compound, space group, case, theory, remark, result, observed
Ca-Mg-Y-Zn compound CaMgYZn, #99, "(110)-oriented surface, 12.6 Å film", r2SCAN, -, electronic DOS in a window of about ±0.2 eV centered on the Fermi energy 0.891 states/eV per atom, -
La-Y-In compound LaY3In2, -, "(110) thin film, about 9 Å thick ({10-10} on the underlying hexagonal axes)", PBEsol, -, electronic DOS in a window of about ±0.2 eV centered on the Fermi energy 1.051 states/eV per atom, -
Mo-Fe-Pt compound MoFe2Pt3, #123, "(110)-oriented surface, 7.6 Å film", MS-B86bl, -, electronic DOS in a window of about ±0.2 eV centered on the Fermi energy 0.866 states/eV per atom; spin polarization near the Fermi level -25.51 %; largest local spin magnetic moment μ_spin 3.211 μB, -
Zr-Pd-Cu compound ZrPd2Cu, -, "(100) thin film, about 8 Å thick ({110} on the underlying tetragonal axes), with Ag for the outermost Cu", r2SCAN, -, electronic DOS in a window of about ±0.2 eV centered on the Fermi energy 0.848 states/eV per atom, -
Cu5Sb, C2/m, "(010) surface, 5.6 Å film", PBEsol, -, electronic DOS in a window of about ±0.2 eV centered on the Fermi energy 0.327 states/eV per atom, -
In2Se, P63/mmc, "(0001) surface, 16.9 Å film", r2SCAN-L, -, electronic DOS in a window of about ±0.2 eV centered on the Fermi energy 0.291 states/eV per atom, -
nickel telluride (NiTe), #160, "(11-20)-oriented surface, 20.7 Å film", mTASK, -, electronic DOS in a window of about ±0.2 eV centered on the Fermi energy 0.449 states/eV per atom, -
Ag8Ge, I4/mmm, "(100) surface, 12.9 Å film", r2SCAN, -, electronic DOS in a window of about ±0.2 eV centered on the Fermi energy 0.274 states/eV per atom, -
GeRuSc2Si, #12, -, PBEsol, -, electronic DOS in a window of about ±0.2 eV centered on the Fermi energy 0.571 states/eV per atom; G_VRH 68.51 GPa; Hill Young's modulus EH 173.9 GPa; Poisson's ratio (Voigt–Reuss–Hill average) 0.269; vL (polycrystal) 6.189 km/s; isotropic aggregate VS 3.479 km/s, -
YRhZn, P-62m, "(10-10) surface, 18.3 Å film", r2SCAN, -, electronic DOS in a window of about ±0.2 eV centered on the Fermi energy 0.467 states/eV per atom, -
Y-Pt-Ga-Sn compound Y3PtGa3Sn2, #189, "(10-10)-oriented surface, 6.3 Å film", SG4, doubtful, electronic DOS in a window of about ±0.2 eV centered on the Fermi energy 0.499 states/eV per atom, -
Fe-Pt-Pd compound Fe2PtPd, #123, "(110)-oriented surface, 3.8 Å film", r2SCAN, doubtful, electronic DOS in a window of about ±0.2 eV centered on the Fermi energy 0.863 states/eV per atom, -
Pd-Cu-In compound Pd2CuIn, #156, "(11-20)-oriented surface, 8.7 Å film", HISS, -, electronic DOS in a window of about ±0.2 eV centered on the Fermi energy 0.313 states/eV per atom, -
lithium oxide (LiO3), #44, "(100)-oriented surface, 4.1 Å film", HSE06, -, electronic DOS in a window of about ±0.2 eV centered on the Fermi energy 0.537 states/eV per atom, -
Be-Hf compound Be2Hf, #191, "(11-20)-oriented surface, 5.6 Å film", HSE06, -, electronic DOS in a window of about ±0.2 eV centered on the Fermi energy 0.475 states/eV per atom, -
Ca-Ag-Ga compound Ca4Ag2Ga, #166, "(10-11)-oriented surface, 13.1 Å film", PBEsol, -, electronic DOS in a window of about ±0.2 eV centered on the Fermi energy 0.582 states/eV per atom, -
calcium rhodium antimonide (CaRhSb2), #129, "(101)-oriented surface, 7.9 Å film", v2-sregTM, doubtful, electronic DOS in a window of about ±0.2 eV centered on the Fermi energy 0.248 states/eV per atom, -
Ta-V-Mo compound Ta2VMo3, #123, "(110)-oriented surface, 8.9 Å film", r2SCAN, -, electronic DOS in a window of about ±0.2 eV centered on the Fermi energy 0.856 states/eV per atom, -
hafnium vanadium aluminum carbide (Hf3VAl2C2), #156, "(11-20)-oriented surface, 7.9 Å film", PBEsol, -, electronic DOS in a window of about ±0.2 eV centered on the Fermi energy 0.632 states/eV per atom; spin polarization near the Fermi level 2.32 %; largest local spin magnetic moment μ_spin 0.541 μB, -
Ti-Cu-Al compound TiCuAl2, #166, "(11-20)-oriented surface, 4.2 Å film", r2SCAN+D3(BJ), -, electronic DOS in a window of about ±0.2 eV centered on the Fermi energy 0.804 states/eV per atom, -
CaNi4Ge6, I-42m, "(001) surface, 13.1 Å film", HSE06, -, electronic DOS in a window of about ±0.2 eV centered on the Fermi energy 0.292 states/eV per atom, -
Ti-Pt compound Ti2Pt, -, "(100) thin film, about 8 Å thick", HISS, -, electronic DOS in a window of about ±0.2 eV centered on the Fermi energy 0.642 states/eV per atom, -
corundum-type V2O3, R-3c, -, PBEsol, -, electronic DOS in a window of about ±0.2 eV centered on the Fermi energy 0.306 states/eV per atom; spin polarization near the Fermi level 22.50 %; largest local spin magnetic moment μ_spin 0.863 μB, ordered moment 1.2 μB (for V)
Sc-Pd-Ag compound Sc4Pd2Ag, -, "(0001) thin film, about 15 Å thick (on the ordered crystal's own axes)", r2SCAN, -, electronic DOS in a window of about ±0.2 eV centered on the Fermi energy 0.868 states/eV per atom, -
zirconium tantalum carbide (ZrTa2C), #65, "(100)-oriented surface, 9.6 Å film", PBEsol, -, electronic DOS in a window of about ±0.2 eV centered on the Fermi energy 0.732 states/eV per atom, -
Pd-Au compound PdAu8, #139, "(110)-oriented surface, 6.1 Å film", WC, doubtful, electronic DOS in a window of about ±0.2 eV centered on the Fermi energy 0.324 states/eV per atom, -
Ti-Mo-Cu compound Ti2MoCu, #225, "(110)-oriented surface, 6.5 Å film", r2SCAN, -, electronic DOS in a window of about ±0.2 eV centered on the Fermi energy 1.003 states/eV per atom, -
Lu-Ni compound LuNi, #62, -, HSE06, -, electronic DOS in a window of about ±0.2 eV centered on the Fermi energy 0.476 states/eV per atom, -
Zr-Ag compound Zr5Ag, #123, -, HSE06, -, electronic DOS in a window of about ±0.2 eV centered on the Fermi energy 0.857 states/eV per atom, -
Au-Hf compound AuHf, #129, -, PBEsol, -, electronic DOS in a window of about ±0.2 eV centered on the Fermi energy 0.496 states/eV per atom; average electron speed at the Fermi level 5.004 10⁵ m/s, -
Sc5Se4Si, -, "(100) thin film, about 9 Å thick ({310} on the underlying cubic axes), with Te for the outermost Se", WC, -, electronic DOS in a window of about ±0.2 eV centered on the Fermi energy 0.487 states/eV per atom, -
ordered Hf0.2Zr0.8C, #139, "(110)-oriented surface, 7.0 Å film", HSE06, -, electronic DOS in a window of about ±0.2 eV centered on the Fermi energy 0.086 states/eV per atom, -